DFT results

With r2SCAN with HSE06 band edges, we obtain for an O_{i} center in Sr2GeO4 (space group Fddd, orthorhombic) (optimal growth conditions for forming the defect) a formation energy in the +1 charge state with the Fermi level at the valence band maximum of 1.07 eV. Calculations on a Ba_{i} center in 9R-BaSiO3 (optimal growth conditions for forming the defect) with r2SCAN with HSE06 band edges (remark: further charges may be stable) yield a formation energy in the +2 charge state with the Fermi level at the valence band maximum of 3.65 eV, a formation energy in the +1 charge state with the Fermi level at the valence band maximum of 7.34 eV and a formation energy in the 0 charge state with the Fermi level at the valence band maximum of 10.40 eV. Calculations on Eu2PdSi3 (space group P6/mmm, hexagonal) with r2SCAN+U yield a Curie–Weiss θ of -41 K. With r2SCAN meta-GGA, we obtain for Ba3Ca2Ag4 (space group C2/m, monoclinic) a main component Vzz of the EFG tensor at Ca of 3.82 ×10²¹ V/m², a quadrupole asymmetry parameter for calcium of 0.25, a magnitude of e²qQ/h at the Ca site of 3.76 MHz and a highest nuclear quadrupole resonance frequency of calcium of 0.801 MHz.